{"formula": "HO2⁻-mediated Si–H bond oxidation of the Si model cluster Si(SiH3)(OH)2–H in water", "case": "3 additional explicit water molecules, 1 M etchant, stepwise oxidation", "xc": "PBE0-D3(BJ)/SMD//B3LYP-D4", "remark": "this method missed its lab check", "effective activation Gibbs energy at 25 °C (maximum rise above the lowest preceding minimum, reactants included) [kJ/mol]": 53.7, "base-10 logarithm of the per-bond Eyring rate in s⁻¹ at 25 °C and an etchant concentration of 1 mol L⁻¹": 3.4}